| formula | space group | case | theory | remark | result |
|---|---|---|---|---|---|
| amorphous Ru72Mo18N10 | - | melt-quenched, atoms at rest | LDA + Kubo-Greenwood on PBEsol geometries | the same calculation in r2SCAN missed its lab check on glasses; a learned potential made the glass | residual (temperature-independent) part of the resistivity 109 uOhm cm |
| titanium nitride | #225 | randomly distributed F_N substitutional defects, c = 12.0/100 per lattice site, or 24% relative to N sites only, static ions, directional average | r2SCAN + Kubo-Greenwood on PBEsol geometries | - | electrical resistivity in the T → 0 limit 111 uOhm cm; specific residual resistivity of the defects ρ0/c 9.2 μΩ cm per % of sites |
| non-crystalline Ni48Al12N40 | - | quenched melt, moments initialised ferromagnetically, frozen lattice, total from two parallel spin currents | r2SCAN + Kubo-Greenwood on PBEsol geometries | the same calculation in PBEsol missed its lab check on glasses; spin mixing could raise it; the true value may be far higher, owing to localization; some light atoms bonded to each other; partly a metal with trapped N2 molecules; its elements have begun to separate, so it may depend on the cell's size; not fully relaxed; this functional tends to overestimate metals' moments; a learned potential made the glass | residual (temperature-independent) part of the resistivity 359 uOhm cm |
| WC | P-6m2 | randomly placed Ta atoms on W sites, 2.9 per 100 lattice sites, or 6% of the W sites, atoms at rest, averaged over directions | LDA + Kubo-Greenwood on PBEsol geometries | the extrapolation to zero broadening is over 20% unsure | electrical resistivity in the T → 0 limit 8.2 uOhm cm; specific residual resistivity of the defects ρ0/c 2.8 μΩ cm per % of sites |
| yttrium monosilicide | #63 | Si lattice sites left vacant at random, 6.2 per 100 lattice sites, i.e. 12% of the Si sublattice, ferromagnetic initialization, static lattice, directionally averaged, two-current model | LDA + Kubo-Greenwood on PBEsol geometries | spin mixing could raise it; relaxed without spin | electrical resistivity in the T → 0 limit 137 uOhm cm; specific residual resistivity of the defects ρ0/c 22 μΩ cm per % of sites |
| Rh | Fm-3m | randomly placed S atoms on Rh sites, 12.0 per 100 lattice sites, atoms at rest, averaged over directions | r2SCAN + Kubo-Greenwood on PBEsol geometries | many defects may have changed form on relaxing; not fully relaxed | electrical resistivity in the T → 0 limit 50.3 uOhm cm; specific residual resistivity of the defects ρ0/c 4.2 μΩ cm per % of sites |
| Al3Sc | Pm-3m | randomly placed Ga atoms on Al sites, 5.8 per 100 lattice sites, or 8% of the Al sites, atoms at rest, averaged over directions | LDA + Kubo-Greenwood on PBEsol geometries | the extrapolation to zero broadening is over 20% unsure; may be somewhat high, as the method gives the perfect crystal a resistivity too | electrical resistivity in the T → 0 limit 1.7 uOhm cm; specific residual resistivity of the defects ρ0/c 0.29 μΩ cm per % of sites |
| aluminum | #225 | randomly distributed Cu_Al substitutional defects, 25.0 defects per 100 lattice sites, static lattice, directionally averaged | PBEsol + Kubo-Greenwood | - | electrical resistivity in the T → 0 limit 14.1 uOhm cm; specific residual resistivity of the defects ρ0/c 0.56 μΩ cm per % of sites |
| iridium | #225 | random distribution of V on the Ir sublattice, 12.0 defects per 100 lattice sites, static lattice, directionally averaged | PBEsol + Kubo-Greenwood | spin-orbit coupling, which is left out, would probably raise it | electrical resistivity in the T → 0 limit 29.0 uOhm cm; specific residual resistivity of the defects ρ0/c 2.4 μΩ cm per % of sites |
| nickel monoaluminide | #221 | randomly distributed Ar_Al substitutional defects, c = 2.8/100 per lattice site, or 6% relative to Al sites only, static ions, directional average | LDA + Kubo-Greenwood on PBEsol geometries | many defects may have changed form on relaxing | electrical resistivity in the T → 0 limit 30.5 uOhm cm; specific residual resistivity of the defects ρ0/c 11 μΩ cm per % of sites |
| RuAl | Pm-3m | randomly placed Ag atoms on Ru sites, 2.8 per 100 lattice sites, or 6% of the Ru sites, atoms at rest, averaged over directions | r2SCAN + Kubo-Greenwood on PBEsol geometries | - | electrical resistivity in the T → 0 limit 11.1 uOhm cm; specific residual resistivity of the defects ρ0/c 3.9 μΩ cm per % of sites |
| titanium monosilicide | #62 | atomic site-swapping disorder, LRO parameter S = 0.90 (S = 1 ordered, S = 0 random), ferromagnetic starting moments, static lattice, direction-averaged, two-current model with spin channels in parallel | LDA + Kubo-Greenwood on PBEsol geometries | not checked against measurements; spin mixing could raise it; may be somewhat high, as the method gives the perfect crystal a resistivity too; the host has few or slow carriers, so it may be off severalfold; relaxed without spin | electrical resistivity in the T → 0 limit 168 uOhm cm |
| ditantalum nitride | #164 | randomly distributed F_N substitutional defects, c = 12.1/100 per lattice site, or 36% relative to N sites only, static ions, directional average | PBEsol + Kubo-Greenwood | the lattice partly rebuilt itself on relaxing; a cell changed shape, which a film might not allow | electrical resistivity in the T → 0 limit 173 uOhm cm; specific residual resistivity of the defects ρ0/c 14 μΩ cm per % of sites |
| non-crystalline Ni45Al30N25 | - | quenched melt, moments initialised ferromagnetically, frozen lattice, total from two parallel spin currents | r2SCAN + Kubo-Greenwood on PBEsol geometries | the same calculation in PBEsol missed its lab check on glasses; spin mixing could raise it; the true value may be far higher, owing to localization; its elements have begun to separate, so it may depend on the cell's size; this functional tends to overestimate metals' moments; a learned potential made the glass | residual (temperature-independent) part of the resistivity 325 uOhm cm |
| molybdenum | #229 | random distribution of V on the Mo sublattice, 6.0 defects per 100 lattice sites, static lattice, directionally averaged | LDA + Kubo-Greenwood on PBEsol geometries | the extrapolation to zero broadening is over 20% unsure | electrical resistivity in the T → 0 limit 1.4 uOhm cm; specific residual resistivity of the defects ρ0/c 0.23 μΩ cm per % of sites |
| triniobium aluminide | #223 | atomic site-swapping disorder, long-range order parameter S = 0.75, with 1 fully ordered and 0 fully disordered, static lattice, directionally averaged | LDA + Kubo-Greenwood on PBEsol geometries | not checked against measurements | electrical resistivity in the T → 0 limit 82.1 uOhm cm |
| cobalt disilicide | #225 | randomly distributed Ag_Co substitutional defects, c = 12.1/100 per lattice site, or 36% relative to Co sites only, static ions, directional average | r2SCAN + Kubo-Greenwood on PBEsol geometries | - | electrical resistivity in the T → 0 limit 42.8 uOhm cm; specific residual resistivity of the defects ρ0/c 3.5 μΩ cm per % of sites |
| copper | #225 | randomly distributed Zn_Cu substitutional defects, 25.0 defects per 100 lattice sites, static lattice, directionally averaged | LDA + Kubo-Greenwood on PBEsol geometries | - | electrical resistivity in the T → 0 limit 4.1 uOhm cm; specific residual resistivity of the defects ρ0/c 0.16 μΩ cm per % of sites |
| pentatitanium trisilicide | #193 | Si lattice sites left vacant at random, 6.2 per 100 lattice sites, i.e. 17% of the Si sublattice, ferromagnetic initialization, static lattice, directionally averaged, two-current model | PBEsol + Kubo-Greenwood | spin mixing could raise it; may be somewhat high, as the method gives the perfect crystal a resistivity too; the host has few or slow carriers, so it may be off severalfold; relaxed without spin | electrical resistivity in the T → 0 limit 141 uOhm cm; specific residual resistivity of the defects ρ0/c 23 μΩ cm per % of sites |
| copper dialuminide | #140 | randomly distributed Pt_Cu substitutional defects, c = 11.9/100 per lattice site, or 36% relative to Cu sites only, static ions, directional average | LDA + Kubo-Greenwood on PBEsol geometries | - | electrical resistivity in the T → 0 limit 16.2 uOhm cm; specific residual resistivity of the defects ρ0/c 1.4 μΩ cm per % of sites |
| Ru2Al3 | #139 | atomic site-swapping disorder, LRO parameter S = 0.00 (S = 1 ordered, S = 0 random), ferromagnetic starting moments, static lattice, direction-averaged, two-current model with spin channels in parallel | PBEsol + Kubo-Greenwood | not checked against measurements; spin mixing could raise it; the lattice partly rebuilt itself on relaxing; a cell changed shape, which a film might not allow; relaxed without spin | electrical resistivity in the T → 0 limit 212 uOhm cm |
| RhAl | Pm-3m | randomly placed W atoms on Rh sites, 11.8 per 100 lattice sites, or 24% of the Rh sites, atoms at rest, averaged over directions | LDA + Kubo-Greenwood on PBEsol geometries | - | electrical resistivity in the T → 0 limit 151 uOhm cm; specific residual resistivity of the defects ρ0/c 13 μΩ cm per % of sites |
| nickel monosilicide | #62 | randomly distributed S_Si substitutional defects, c = 12.0/100 per lattice site, or 24% relative to Si sites only, static ions, directional average | r2SCAN + Kubo-Greenwood on PBEsol geometries | - | electrical resistivity in the T → 0 limit 105 uOhm cm; specific residual resistivity of the defects ρ0/c 8.8 μΩ cm per % of sites |
| titanium disilicide | #70 | randomly distributed Re_Ti substitutional defects, c = 11.9/100 per lattice site, or 36% relative to Ti sites only, static ions, directional average | LDA + Kubo-Greenwood on PBEsol geometries | - | electrical resistivity in the T → 0 limit 245 uOhm cm; specific residual resistivity of the defects ρ0/c 21 μΩ cm per % of sites |